First-principles data

Zn$_{4}$SSe$_{2}$Te in C222, no. 21 by r2SCAN -> density 5.175 g/cm³, mean distance to the nearest neighbour 2.417 Å, lattice constant a 5.699 Å, lattice constant b 17.15 Å, lattice constant c 11.41 Å, mean distance from the Zn site to its 4 nearest neighbours 2.474 Å
NaCl-type ZrS by PBEsol -> density 5.932 g/cm³, mean distance to the nearest neighbour 2.584 Å, lattice constant a 5.168 Å, shortest distance from Zr to another atom 2.584 Å; vs experiment: a = 5.25 Å (cF8)
C$_{6}$H$_{5}$FN$_{2}$ in P-1, no. 2 by r2SCAN+D3(BJ) -> density 1.472 g/cm³, mean distance to the nearest neighbour 1.124 Å, lattice constant a 5.950 Å, lattice constant b 6.957 Å, lattice constant c 7.782 Å, mean distance from the F site to its first shell of neighbours 1.021 Å
C2H6Hg in P21/c by r2SCAN+D3(BJ) -> density 4.004 g/cm³, mean distance to the nearest neighbour 1.203 Å, lattice constant a 3.855 Å, lattice constant b 7.545 Å, β of the conventional cell 117.2 °, mean distance from the Hg site to its 2 nearest neighbours 2.104 Å
YIn$_{2}$Ga$_{6}$ in P6/mmm, no. 191 by PBEsol -> density 6.766 g/cm³, mean distance from the In site to its 14 nearest neighbours 3.135 Å
CrSbBi in C2/m, no. 12 by r2SCAN+rVV10 -> density 9.043 g/cm³, mean distance to the nearest neighbour 2.786 Å, lattice constant a 4.428 Å, lattice constant b 4.428 Å, lattice constant c 14.51 Å, β of the conventional cell 98.76 °
Cd$_{3}$SeTe$_{2}$ in Immm, no. 71 by r2SCAN -> density 7.006 g/cm³, mean distance to the nearest neighbour 2.918 Å, lattice constant a 4.180 Å, lattice constant b 5.984 Å, lattice constant c 12.72 Å, mean distance from the Cd site to its 6 nearest neighbours 2.985 Å
Ca2Se3 in P-1 by PBEsol -> density 4.115 g/cm³, mean distance to the nearest neighbour 2.764 Å, lattice constant a 4.346 Å, lattice constant b 5.208 Å, lattice constant c 6.017 Å, mean distance from the Ca site to its 9 nearest neighbours 3.197 Å
TiOF2 in C2/c by r2SCAN -> density 3.266 g/cm³, mean distance to the nearest neighbour 1.897 Å, lattice constant a 8.813 Å, lattice constant b 5.312 Å, lattice constant c 5.449 Å, β of the conventional cell 125.7 °; vs experiment: TiOF2 (cubic, Pm-3m): density = 3.09 g/cm³ (X-ray diffraction)
PtSSe in I2$_{1}$2$_{1}$2$_{1}$, no. 24 by r2SCAN -> density 8.018 g/cm³, mean distance to the nearest neighbour 2.328 Å, lattice constant a 5.018 Å, lattice constant b 5.463 Å, lattice constant c 9.252 Å, mean distance from the Pt site to its 4 nearest neighbours 2.347 Å
Zr$_{6}$VCrMn$_{8}$ in I4/mmm, no. 139 by PBEsol (remark: doubtful) -> density 7.820 g/cm³, mean distance to the nearest neighbour 2.621 Å, lattice constant a 4.322 Å, lattice constant c 24.78 Å, mean distance from the Zr site to its first shell of neighbours 2.825 Å
Au$_{2}$HgSiSSe$_{3}$ in Cm, no. 8 by HSE06 -> density 7.099 g/cm³, mean distance to the nearest neighbour 2.311 Å, lattice constant a 8.952 Å, lattice constant b 7.880 Å, lattice constant c 7.317 Å, β of the conventional cell 126.1 °